First-principles data

[PBEsol] Rb19BaCu4Sb8 [Cm]: lattice parameter a = 20.18 Å, b = 12.21 Å, cell length c = 12.06 Å
[HSE06] AgCdAlTe3 [Cm], (010) surface, 4.4 Å film: VBM depth below vacuum = 5.79 eV
[MACE-MPA-0 (machine-learned potential)] V2MoFe [P4/mmm], neutral molybdenum vacancy defect, 32-atom cell, from the pure elements: formation enthalpy = 2.52 eV
[HSE06] WRh3Al2, (101) film, about 11 Å thick ({301} on the underlying tetragonal axes), with Ga for the outermost Al: density of states within about 0.2 eV of the Fermi energy = 0.269 states/eV per atom
[PBEsol] UCuSb2 [P4/nmm], (101) face, 3.9 Å film: average nearest-neighbor distance = 2.742 Å, film thickness (nucleus to nucleus) = 3.383 Å, shortest nearest-neighbor distance = 2.580 Å
[PET-OMat-S (machine-learned potential)] IrPd2Zn5 [I4/mmm]: incompressibility = 140 GPa
[HSE06] LaNi2Zn5, (010) film, about 7 Å thick (on the ordered crystal's own axes), with Mg for the outermost Zn: calculated Eg = 0.00 eV
[GAM] AgNbSe3 [Cmcm], (100) face, 3.5 Å film: VBM depth below vacuum = 5.66 eV
[MACE-MPA-0+D3(BJ) (machine-learned potential)] Sr8S2TeSe5 [Immm]: polycrystalline shear wave velocity = 2.593 km/s, ΘD (elastic) = 275.1 K
[PBEsol] Au2Ag [I4/mmm], (001) surface, 6.1 Å film: work function = 5.08 eV
[AM05] D022 niobium trialuminide [I4/mmm], beryllium at the aluminum position (site 1 of 2), 16.7% Be: density of states within about 0.4 eV of the Fermi energy = 0.323 states/eV per atom
[LDA] CuGe2As3 [Imm2], (100) face, 4.0 Å film: electron affinity χ = 4.36 eV
[LDA] HfPtPd2Te8 [P3m1], neutral tellurium self-interstitial, 36-atom cell: density of states within about 0.4 eV of the Fermi energy = 0.425 states/eV per atom
[r2SCAN] TiIrO4, (110)-oriented film, about 9 Å thick ({100} on the underlying tetragonal axes), with Se for the outermost O: work function = 5.52 eV
[PBEsol] Zr2MoB6 [P6/mmm]: lowest zone-center optical phonon frequency (negative if imaginary) = 205.1 1/cm
[N12] PbCdBr2I2 [C2/m], 2D sheet, 3 layers: electron affinity χ = 3.68 eV
[PBEsol] Co8CuIrAl10 [P2/m]: formation energy = -0.61 eV atom⁻¹
[r2SCAN] Li2AgMnCl6 [P1], neutral chlorine self-interstitial, 30-atom cell: max. displacement of host atoms = 1.920 Å
[PBEsol] TaW2Mo [Immm]: lowest zone-center optical phonon frequency (negative if imaginary) = 153.2 1/cm
[r2SCAN] InGaAl2N4 [Pm], neutral aluminum vacancy defect (site 3 of 4), 32-atom cell (remark: doubtful: the cell, or its vacuum, may be too small for this result): net spin magnetic moment per cell = 1 μ_B, largest on-site spin moment = 0.581 μ_B
[GAM] aluminium oxide [P63/mmc]: calculated widest band gap in the vicinity of the Fermi level = 4.434 eV, calculated occupied-unoccupied gap = 4.434 eV; vs experiment: Al2O3 (phase not stated): band gap 9.0 eV (bulk)
[AM05] RbKAuSb [P21/m], cesium at the rubidium position, 1 in 8 (remark: doubtful: it includes the strain energy of another functional's geometry): ΔE_sub = -0.14 eV
[HSE06+D3(BJ)] arsenic monosulfide [P212121]: calculated widest band gap in the vicinity of the Fermi level = 2.256 eV, calculated occupied-unoccupied gap = 2.256 eV; vs experiment: AsS (realgar, P21/c): band gap 2.5 eV
[HSE06] stannous oxide [Pca21]: calculated Eg = 2.26 eV; vs experiment: SnO (P4/nmm): band gap 0.7 eV